First-principles data

Calculations on the reaction Mo(PhEt)2* → Mo(cyclo[C(CHCH3)CHCHCHCHCH])(PhEt)* + H* on Mo(110) precovered with 4.6 H per nm² (1.75 nm² cell, PhEt: ethylbenzene) with harmonic transition-state theory on optB88-vdW//rev-vdW-DF2 (remark: the same calculation in rev-vdW-DF2 missed its lab check on clean surfaces' barriers; may be too fast, as any rise to the separated fragments isn't counted) yield a log10 of the forward rate coefficient in s⁻¹ at 200 °C of 11.1, a log10 of the forward rate coefficient in s⁻¹ at 300 °C of 11.5 and a log10 of the forward rate coefficient in s⁻¹ at 400 °C of 11.8.

With harmonic transition-state theory on rev-vdW-DF2, we obtain for the reaction NiCp2* → Ni(cyclo[CCHCHCHCH])(Cp)* + H* on Ni/Si-terminated NiSi(111) precovered with 1.3 (Cp) per nm² (A = 1.54 nm²) (remark: this method missed its lab check on clean surfaces' barriers; may be too fast, as any rise to the separated fragments isn't counted) a log10 of the forward rate coefficient in s⁻¹ at 200 °C of 6.4, a log10 of the forward rate coefficient in s⁻¹ at 300 °C of 7.7 and a log10 of the forward rate coefficient in s⁻¹ at 400 °C of 8.7.

With harmonic transition-state theory on optB88-vdW//rev-vdW-DF2, we obtain for Ir(111): cyclo[C(CH2CH3)CH2CH2CH2CH2]* → cyclo[C(CH2CH3)CH2CH2CH2CH]* + H* (remark: the same calculation in rev-vdW-DF2 missed its lab check on barriers) a log10 of the forward rate coefficient in s⁻¹ at 200 °C of 9.3, a log10 of the forward rate coefficient in s⁻¹ at 300 °C of 9.9, a log10 of the forward rate coefficient in s⁻¹ at 400 °C of 10.4 and a log10 of the reverse rate constant in s⁻¹ at 300 °C, per site at unit coverages of 5.5.

Calculations on SiBr2I* → SiBrI* + Br* on the Si-terminated tetragonal MoSi2(112) surface with harmonic transition-state theory on optB88-vdW//rev-vdW-DF2 (remark: the same calculation in rev-vdW-DF2 missed its lab check on barriers; the saddle has no imaginary mode on a rigid slab) yield a log10 of the forward rate coefficient in s⁻¹ at 200 °C of 10.7, a log10 of the forward rate coefficient in s⁻¹ at 300 °C of 11.0, a log10 of the forward rate coefficient in s⁻¹ at 400 °C of 11.2 and a log10 of the reverse rate constant in s⁻¹ at 300 °C, per site at unit coverages of 7.5.

Calculations on the elementary step SiBr3* → SiBr2* + Br* on the Si-terminated (210) surface of TiSi (cell with b < c < a) with harmonic transition-state theory on r2SCAN+rVV10//rev-vdW-DF2 (remark: the same calculation in rev-vdW-DF2 missed its lab check on barriers) yield a log10 of the forward rate coefficient in s⁻¹ at 200 °C of 11.5, a log10 of the forward rate coefficient in s⁻¹ at 300 °C of 11.7, a log10 of the forward rate coefficient in s⁻¹ at 400 °C of 11.9 and a log10 of the reverse rate constant in s⁻¹ at 300 °C, per site at unit coverages of 10.0.

Calculations on the reaction WO2(C2H5)Cl* → WO2(C2H4)Cl* + H* on W(110) with harmonic transition-state theory on r2SCAN+rVV10//rev-vdW-DF2 (remark: the same calculation in rev-vdW-DF2 missed its lab check on barriers) yield a log10 of the forward rate coefficient in s⁻¹ at 200 °C of 5.0, a log10 of the forward rate coefficient in s⁻¹ at 300 °C of 6.3, a log10 of the forward rate coefficient in s⁻¹ at 400 °C of 7.2 and a log10 of the reverse rate constant in s⁻¹ at 300 °C, per site at unit coverages of -4.0.

With harmonic transition-state theory on rev-vdW-DF2, we obtain for the reaction CH2CO* → CH2* + CO* on Si-terminated MnP-type RhSi(011) (axes b < a < c) (remark: this method missed its lab check on barriers) a log10 of the forward rate coefficient in s⁻¹ at 200 °C of 4.2, a log10 of the forward rate coefficient in s⁻¹ at 300 °C of 5.9, a log10 of the forward rate coefficient in s⁻¹ at 400 °C of 7.1, a log10 of the reverse rate constant in s⁻¹ at 300 °C, per site at unit coverages of 6.4 and a log10 of the reactive uptake coefficient per gas-surface collision at T = 300 °C of 0.0.

Calculations on the reaction Rh(C2H4)(Cp)* → Rh(C2H4)* + (Cp)* on Al/Rh-terminated RhAl(110) with harmonic transition-state theory on r2SCAN+rVV10//rev-vdW-DF2 (remark: the same calculation in rev-vdW-DF2 missed its lab check on barriers) yield a log10 of the forward rate coefficient in s⁻¹ at 200 °C of 9.2, a log10 of the forward rate coefficient in s⁻¹ at 300 °C of 10.0, a log10 of the forward rate coefficient in s⁻¹ at 400 °C of 10.6 and a log10 of the reverse rate constant in s⁻¹ at 300 °C, per site at unit coverages of 9.8.

With harmonic transition-state theory on rev-vdW-DF2, we obtain for the reaction CH3CH(CH)NCHCNC(CH2)CH2* + O* → CH3CH(C)NCHCNC(CH2)CH2* + OH* on Ni(111) (remark: this method missed its lab check on barriers) a 200 °C forward rate constant per site at unit coverages, log10(k/s⁻¹) of 0.2, a 300 °C forward rate constant per site at unit coverages, log10(k/s⁻¹) of 2.5, a 400 °C forward rate constant per site at unit coverages, log10(k/s⁻¹) of 4.1 and a log10 of the reverse rate constant in s⁻¹ at 300 °C, per site at unit coverages of 3.1.

Calculations on the reaction CHCN* → CH* + CN* on Si-terminated NiSi2(111) with harmonic transition-state theory on optB88-vdW//rev-vdW-DF2 (remark: the same calculation in rev-vdW-DF2 missed its lab check on barriers) yield a log10 of the forward rate coefficient in s⁻¹ at 200 °C of -5.4, a log10 of the forward rate coefficient in s⁻¹ at 300 °C of -2.2, a log10 of the forward rate coefficient in s⁻¹ at 400 °C of 0.1 and a log10 of the reverse rate constant in s⁻¹ at 300 °C, per site at unit coverages of 3.4.

Calculations on the reaction Al(EtCp)(CH3)* → Al(CH3)* + (EtCp)* on Al/Ni-terminated NiAl(110) with harmonic transition-state theory on r2SCAN+rVV10//rev-vdW-DF2 (remark: the same calculation in rev-vdW-DF2 missed its lab check on barriers) yield a log10 of the forward rate coefficient in s⁻¹ at 200 °C of 9.4, a log10 of the forward rate coefficient in s⁻¹ at 300 °C of 9.9, a log10 of the forward rate coefficient in s⁻¹ at 400 °C of 10.2 and a log10 of the reverse rate constant in s⁻¹ at 300 °C, per site at unit coverages of 7.7.

With harmonic transition-state theory on r2SCAN+rVV10//rev-vdW-DF2, we obtain for Ta(NH)I5* + H* → Ta(NH)I4* + HI* on the N-terminated ε-TaN(10-11) surface (remark: the same calculation in rev-vdW-DF2 missed its lab check on barriers; may include the slab's own magnetism; a pose with a barely broken bond is lower; the barrier may be far too high, as the path may not begin at the reactant's lowest pose; probably too high; only an estimate, as no saddle converged) a 200 °C forward rate constant per site at unit coverages, log10(k/s⁻¹) of -10.8, a 300 °C forward rate constant per site at unit coverages, log10(k/s⁻¹) of -6.3 and a 400 °C forward rate constant per site at unit coverages, log10(k/s⁻¹) of -3.1.